First-principles data

Compound; Space group; System; experiment; Method; net spin moment [Bohr magnetons per atom]
VMoS2Se2; R3m; -1.6% biaxial strain in the (0001) plane; -; rev-vdW-DF2; 0.12
Mn1 Se2; P-3m1; -; Mn1 Se2 (P-3m1): saturation moment per atom 1.3 μB (monolayer, film, approximate, MBE-grown on GaSe-seeded GaAs); vdW-DF-cx; 0.98